First-principles data

Formula; Symmetry; Functional; Shear modulus (Hill average) [GPa]; Young's modulus (Hill average) [GPa]; Highest zone-centre vibration of the computed cell [cm⁻¹]; Poisson's ratio (Hill average); Longitudinal speed of sound in a polycrystal [km/s]; Transverse speed of sound in a polycrystal [km/s]
HfMn2Hg3 intermetallic; P4/mmm; MACE-MPA-0 (machine-learned potential); 29.47; 79.86; 164.2; 0.355; 3.192; 1.513